Simulation summary

* chalcopyrite lithium selenogallate: MACE-MPA-0 (machine-learned potential) (remark: without LO-TO splitting) highest zone-center phonon 328 cm-1
* W₃Ge₂Si₄ (C2/m, No. 12): PET-MAD-S 1.6 (machine-learned potential) (remark: without LO-TO splitting) highest zone-center phonon 416 cm-1
* Li2TaNbN4 (C2/m): MACE-MPA-0 (machine-learned potential) (remark: without LO-TO splitting) highest zone-center phonon 634 cm-1
* HfTiSi₄ (F222, No. 22): MACE-MPA-0 (machine-learned potential) (remark: without LO-TO splitting) highest zone-center phonon 334 cm-1
* CoCuGe₂ (Pmn2₁, No. 31): DFT-PBEsol (remark: without LO-TO splitting) highest zone-center phonon 271 cm-1
* FeCo₂Ni₂ (C2/m, No. 12): MACE-MPA-0 (machine-learned potential) (remark: without LO-TO splitting) highest zone-center phonon 242 cm-1
* Pb₃Sn₂Se₂Te₃ (Imm2, No. 44): DFT-PBEsol (remark: without LO-TO splitting) highest zone-center phonon 135 cm-1
* Ge2P2Te (P-3m1): PBE+D3(BJ) (remark: without LO-TO splitting) highest zone-center phonon 355 cm-1
* Sn₅S₇Se₃ (Cm, No. 8): PET-OMAD-S+D3(BJ) (machine-learned potential) (remark: without LO-TO splitting) highest zone-center phonon 321 cm-1
* NaLiSe (F-43m): SevenNet-l3i5 (machine-learned potential) (remark: without LO-TO splitting) highest zone-center phonon 233 cm-1
* CoNiB₂ (Pmc2₁, No. 26): PET-OMat-S (machine-learned potential) (remark: without LO-TO splitting) highest zone-center phonon 721 cm-1
* PtNi₄Al₅ (P4/mmm, No. 123): PET-OMat-S (machine-learned potential) (remark: without LO-TO splitting) highest zone-center phonon 352 cm-1